formula; space group; functional; remark; alloy formation enthalpy from the C2/m parent compounds MgTl₂Cl₄ and MgIn₂Cl₄ [meV/atom]
MgTlInCl₄; Cm, monoclinic; HSE06; doubtful: it includes the strain energy of another functional's geometry; 2.424